First-principles data

| Crystal | Space group | Theory | Result |
|---|---|---|---|
| HfF4 | P42/m | r2SCAN | per-atom electron population of the occupied Hf(5d) states 1.4; centre of gravity of the occupied Hf 5d states with respect to the top of the valence band -3.60 eV; per-atom electron population of the occupied F(2p) states 5.5; centre of gravity of the occupied F 2p states with respect to the top of the valence band -2.22 eV |
| La6RuTe5 | C2/m | r2SCAN+rVV10 | per-atom electron population of the occupied La(5d) states 2.1; occupied La 5d band center relative to the Fermi level -2.72 eV; per-atom electron population of the occupied La(4f) states 0.2; occupied La 4f band center relative to the Fermi level -2.12 eV; per-atom electron population of the occupied Ru(4d) states 7.3; occupied Ru 4d band center relative to the Fermi level -2.09 eV |
| TiCoAl | P63/mmc | r2SCAN | per-atom electron population of the occupied Ti(3d) states 3.0; occupied Ti 3d band center relative to the Fermi level -2.04 eV; per-atom electron population of the occupied Co(3d) states 7.8; occupied Co 3d band center relative to the Fermi level -2.37 eV; per-atom electron population of the occupied Al(3p) states 2.6; occupied Al 3p band center relative to the Fermi level -3.41 eV |
| KAg2CuSe2 | C2/m | r2SCAN | per-atom electron population of the occupied K(3p) states 6.0; centre of gravity of the occupied K 3p states with respect to the top of the valence band -14.70 eV; per-atom electron population of the occupied Ag(4d) states 9.8; centre of gravity of the occupied Ag 4d states with respect to the top of the valence band -4.66 eV; per-atom electron population of the occupied Cu(3d) states 9.8; centre of gravity of the occupied Cu 3d states with respect to the top of the valence band -2.19 eV |
| Li4Ni3Cr3Te2O16 | Cm | r2SCAN+U | per-atom electron population of the occupied Te(5p) states 1.3; occupied Te 5p band center relative to the Fermi level -7.03 eV; per-atom electron population of the occupied O(2p) states 5.1; occupied O 2p band center relative to the Fermi level -4.01 eV |
| Y2CoPt3Ga4 | P-4m2, tetragonal | r2SCAN | per-atom electron population of the occupied Ga(4s) states 1.2; occupied Ga 4s band center relative to the Fermi level -7.06 eV; per-atom electron population of the occupied Ga(4p) states 2.3; occupied Ga 4p band center relative to the Fermi level -3.43 eV |
| NaTl2PbBr5 | Cmc2_1, orthorhombic | r2SCAN+rVV10 | per-atom electron population of the occupied Br(4p) states 5.4; centre of gravity of the occupied Br 4p states with respect to the top of the valence band -1.63 eV |
| YSc3Hf | P-1, triclinic | r2SCAN | per-atom electron population of the occupied Y(4d) states 2.3; occupied Y 4d band center relative to the Fermi level -1.13 eV; per-atom electron population of the occupied Sc(3d) states 1.8; occupied Sc 3d band center relative to the Fermi level -0.88 eV; per-atom electron population of the occupied Hf(5d) states 3.1; occupied Hf 5d band center relative to the Fermi level -0.97 eV |
| La2Pt2Zn3 | C2/m, monoclinic | r2SCAN | per-atom electron population of the occupied Zn(3d) states 10; occupied Zn 3d band center relative to the Fermi level -7.42 eV |
| YCo2NiGa4 | R-3m, rhombohedral | r2SCAN | per-atom electron population of the occupied Ga(4s) states 1.1; occupied Ga 4s band center relative to the Fermi level -7.15 eV; per-atom electron population of the occupied Ga(4p) states 2.4; occupied Ga 4p band center relative to the Fermi level -3.78 eV |
| AuSn2Se | R-3m, rhombohedral | r2SCAN+rVV10 | per-atom electron population of the occupied Au(5d) states 9.6; occupied Au 5d band center relative to the Fermi level -5.15 eV; per-atom electron population of the occupied Sn(5s) states 1.7; occupied Sn 5s band center relative to the Fermi level -6.84 eV; per-atom electron population of the occupied Sn(5p) states 2.2; occupied Sn 5p band center relative to the Fermi level -3.89 eV |
| Zr3NiAs2 | Pnma | r2SCAN | per-atom electron population of the occupied Zr(4d) states 3.2; occupied Zr 4d band center relative to the Fermi level -2.30 eV; per-atom electron population of the occupied Ni(3d) states 8.8; occupied Ni 3d band center relative to the Fermi level -2.49 eV; per-atom electron population of the occupied As(4s) states 1.5; occupied As 4s band center relative to the Fermi level -12.19 eV |